[DFT-PBEsol] LiNaO4Se [I-4, No. 82]: lowest optical phonon at the zone centre (negative if imaginary) = 116.3 cm⁻¹, mean electronic relative permittivity = 2.367, long-wavelength refractive index (mean over directions) = 1.538, birefringence (extraordinary less ordinary index) = 0.011
[DFT-r2SCAN] ordered Rb0.2Na0.8I(010) [C2/m, No. 12], 6.9 Å thick film: ionization potential = 5.53 eV
[DFT (LDA)] GaZnZr4 [I422, No. 97], neutral Zr self-interstitial, 24-atom host supercell, chemical potentials taken from the elemental phases (remark: doubtful: it includes the strain energy of another functional's geometry): defect formation energy = 2.58 eV
[r2SCAN+D3(BJ)-ATM] ordered Sn0.5Ge0.5S0.5Se1.5 [P21/m, No. 11], nanosheet, N = 2 layers: cleavage energy = 0.25 J/m²
[DFT-r2SCAN] C2MoTaV [R3m, No. 160]: volume = 11.4 Å³ per atom
[mBEEF] CdHg2S2Se [C2, No. 5], neutral Hg self-interstitial, 24-atom host supercell, chemical potentials taken from the elemental phases (remark: doubtful: it includes the strain energy of another functional's geometry): defect formation energy = 2.35 eV
[PET-OMat-S (machine-learned potential)] YB2C [Pbam]: volume = 10.7 Å³ per atom
[DFT-HSE06] TaW2MoSi8 [C2/m], neutral Ta-on-W antisite, 36-atom cell, from the pure elements (remark: doubtful: it includes the strain energy of another functional's geometry): defect formation energy = -0.16 eV
[DFT-HSE06] Au3Pd2Sn2 [C2/m, No. 12] (remark: doubtful: it includes the strain energy of another functional's geometry): energy of formation = -0.33 eV per atom
[r2SCAN+SOC] AlBiS2(110) [P2/c, No. 13], 9.6 Å thick film: ionization potential = 5.58 eV
[DFT-r2SCAN] Bi2LiO6Ru [R3, No. 146] (remark: not the ground state): lattice constant a = 5.601 Å, lattice constant c = 13.86 Å
[r2SCAN+rVV10] BiNi12Sn3 [P4/mmm, No. 123]: energy of formation = -0.07 eV per atom